Q: What does HSE12s give for a (010) slab of imiterite (Ag$_{2}$HgS$_{2}$) (film 3.9 angstroms in thickness)?
A: The IP is 5.87 eV.

Task: estimate the r²SCAN result for a neutral Ge vacancy (site 4 of 6) in Ge11C (C2) (24-atom cell).
Answer: average outward relaxation of the first-neighbor shell around the defect -0.260 angstrom and maximum host-atom displacement 1.113 angstrom

Q: What does PBEsol give for a neutral Ru antisite on the Y site (8-fold site) in Y$_{3}$Ru$_{2}$Ni (P4/mmm, no. 123) (calculated in a cell of 24 atoms)?
A: The density of states within about 0.4 eV of the Fermi energy is 0.710 states/eV per atom, the DOS spin polarization near E$_{F}$ is -2.09 %, the net magnetic moment of the simulation cell (spin only) is 2.066 μB and the highest spin magnetic moment among all atomic sites is 0.817 μB.

Task: estimate the HISS result for a (100)-cut slab of indium monophosphide (~14 Å thick).
Answer: IP 5.98 eV

Q: What does SevenNet-l3i5 (machine-learned potential) give for MgAl2O4 spinel (Fd-3m)?
A: The Voigt–Reuss–Hill shear modulus is 94.60 GPa, the aggregate Young's modulus Y (VRH) is 241.9 GPa, the second-order elastic constant C$_{11}$ is 256.4 GPa, the second-order elastic constant C$_{12}$ is 145.2 GPa, the second-order elastic constant C$_{44}$ is 135.1 GPa and the ν$_{H}$ is 0.279.
In experiments on MgAl2O4 (Fd-3m), the shear modulus is 108 GPa, the Young's modulus is 260 GPa (ceramic), the C11 is 282 GPa (spinel, 298 K), the C12 is 153 GPa (spinel, single crystal, 298 K), the C44 is 156.5 GPa (spinel, single crystal) and the Poisson's ratio is 0.26 (spinel, polycrystal, 293 K).

Q: What does PBEsol0 give for a neutral S vacancy defect in Rb$_{2}$Mn$_{3}$S$_{4}$ (Ibam, no. 72) (calculated in a cell of 36 atoms) (remark: not the ground state)?
A: The calculated largest E$_{g}$ near the Fermi energy is 2.303 eV, the calculated energy gap between occupied and unoccupied states is 2.303 eV, the net magnetic moment of the simulation cell (spin only) is 60 μB and the highest spin magnetic moment among all atomic sites is 4.540 μB.

Q: What does PBEsol give for Ca$_{3}$Ag$_{2}$F$_{8}$ (P2/m, no. 10) (remark: doubtful)?
A: The orientationally averaged effective hole mass (harmonic average) is 8.322 m_e.

Q: What does r²SCAN give for a neutral Mg vacancy defect (site 3 of 3) in Mg$_{5}$RhCu$_{4}$ (P4/mmm, no. 123) (calculated in a cell of 40 atoms)?
A: The density of states within about 0.4 eV of the Fermi energy is 0.316 states/eV per atom.

Task: estimate the CAM-B3LYP result for Sr$_{2}$CaV$_{2}$O$_{8}$ (Cm, no. 8) (remark: doubtful: it includes the strain energy of another functional's geometry).
Answer: ΔH$_{mix}$ relative to Ca$_{3}$V$_{2}$O$_{8}$ (C2/m) and Sr$_{3}$V$_{2}$O$_{8}$ (C2/m) 8.190 meV atom⁻¹

Q: What does rVV10 give for a substitutional Ge impurity at the Hg site in cinnabar-type mercury(II) selenide (1 out of 12)?
A: The substitutional energy is 0.17 eV.

Q: What does r²SCAN+rVV10+SOC give for a neutral Zr vacancy defect (next to 4 Ag and 8 Zr) in HfZr$_{4}$Ag (P4/mmm, no. 123) (supercell size: 24 atoms, reference: pure elements)?
A: The formation energy E$_{f}$ is 2.42 eV.

Q: What does r²SCANh give for Zn substituting for Hg (next to 2 Se and 2 Te) in Hg3SeTe2 (Imm2) (1 in 15) (remark: doubtful)?
A: The calculated energy gap between occupied and unoccupied states is 0.182 eV.

Task: estimate the PBEsol result for SrCaCoMoO6 (I-4) (remark: doubtful: the cell and its end members may not have kept one structure).
Answer: ΔH$_{mix}$ relative to Sr$_{2}$CoMoO$_{6}$ (I4/m) and Ca$_{2}$CoMoO$_{6}$ (I4/m) 3.864 meV atom⁻¹

Q: What does PBEsol+D3(BJ) give for the (110) surface of MgZnTe2 (I-42d) (20.0 Å film)?
A: The IP is 5.51 eV.

Task: estimate the LDA result for Al substituting for Ge in Cs2GeF2Cl4 (I4/mmm) (1 in 4) (remark: doubtful).
Answer: net magnetic moment of the simulation cell (spin only) 0.000 μB and highest spin magnetic moment among all atomic sites 0.000 μB

Task: estimate the MACE-MPA-0 (machine-learned potential) result for RbSnCl$_{2}$I (P$\bar{1}$, no. 2).
Answer: Voigt–Reuss–Hill shear modulus 2.94 GPa, aggregate Young's modulus Y (VRH) 7.84 GPa, ν$_{H}$ 0.332, longitudinal acoustic velocity (polycrystalline average) 1.875 km/s, polycrystalline shear wave velocity 0.940 km/s and Θ$_{D}$ (elastic) 91.71 K

Q: What does r²SCAN give for the (110) surface of WMoAl2 (P4mm) (4.6 Å film)?
A: The workfunction is 4.49 eV.

Q: What does PBEsol give for neutral interstitial B in Hf$_{3}$C$_{2}$Si (P6$_{3}$/mmc, no. 194) (calculated in a cell of 36 atoms)?
A: The density of states within about 0.4 eV of the Fermi energy is 0.258 states/eV per atom.

Task: estimate the HSE06 result for a (100)-oriented CdZnSSe surface (Pmn2$_{1}$, no. 31) (film 4.0 angstroms in thickness).
Answer: ⟨d$_{NN}$⟩ 2.345 angstrom, z$_{max}$ − z$_{min}$ of the slab's atomic positions 2.373 angstrom and minimum distance between any two atoms 2.265 angstrom

Q: What does PBEsol+SOC give for gadolinium(III) sulfide (Pnma, no. 62)?
A: The net spin moment is 2.78 μB/atom.

Q: What does PBEsol+SOC give for a substitutional Cu impurity at the Pt site (site 2 of 3) in Sr$_{2}$Pt$_{4}$Zn$_{3}$Al (P$\bar{4}$m2, no. 115) (doped with 25% copper)?
A: The density of states within about 0.4 eV of the Fermi energy is 0.420 states/eV per atom.

Task: estimate the HSEsol result for a neutral Pd vacancy in SrCa8Pd6 (R-3) (30-atom cell).
Answer: density of states within about 0.4 eV of the Fermi energy 0.404 states/eV per atom

Task: estimate the r²SCAN result for a (010)-oriented IrIn$_{2}$BiO$_{8}$ surface (Cmmm, no. 65) (film 10.4 angstroms in thickness) (remark: not the ground state).
Answer: electron affinity 6.34 eV

Task: estimate the r²SCAN result for an Y_Ba center in Ba2 Ir1 Nb1 O6 (Fm-3m) (1 in 6).
Answer: a-axis length 8.127 angstrom, avg. dopant–NN distance (12 neighbors) 2.758 angstrom and change in cell volume per atom 0.100 %

Task: estimate the r²SCAN result for CaCd$_{3}$O$_{2}$S$_{2}$ (Pmm2, no. 25).
Answer: CBM effective mass 0.18 m_e

Task: estimate the HSE03 result for a neutral Mo-on-Se antisite (site 4 of 6) in NbMo3Se6Te2 (P3m1) (36-atom cell) (remark: doubtful: the cells may differ in a second way, such as a distortion that only some of them made, so their differences needn't come from the stated change).
Answer: density of states within about 0.4 eV of the Fermi energy 0.135 states/eV per atom

Q: What does PBEsol give for Li substituting for Pd (5-fold site) in LaPd2SbP (Cmme) (1 in 12)?
A: The substitutional energy is 0.83 eV.

Task: estimate the BEEF-vdW result for Ge$_{11}$Si (C2, no. 5).
Answer: calculated largest E$_{g}$ near the Fermi energy 0.219 eV and calculated energy gap between occupied and unoccupied states 0.219 eV

Task: estimate the rMS-RPBEl result for a substitutional Pb impurity at the Bi site in BaPd$_{4}$Bi$_{2}$ (P4$_{2}$/mnm, no. 136) (1 out of 8) (remark: doubtful: it includes the strain energy of another functional's geometry).
Answer: substitutional energy 0.25 eV

Task: estimate the r²SCAN+rVV10 result for a two-dimensional crystal of CaTlBr$_{3}$ (P2$_{1}$/m, no. 11) (2L).
Answer: cleaving energy 0.27 J/m²

Q: What does WC give for the Au1 Mn2 N1(11-20) surface (R-3m) (8.6 Å film)?
A: The density of states within about 0.2 eV of the Fermi energy is 0.638 states/eV per atom, the DOS spin polarization near E$_{F}$ is -20.18 % and the highest spin magnetic moment among all atomic sites is 3.131 μB.

Q: What does HSE06 give for Hf substituting for Pt in CoPt3 (Pm-3m) (1 in 24) (remark: doubtful)?
A: The net magnetic moment of the simulation cell (spin only) is 23.75 μB.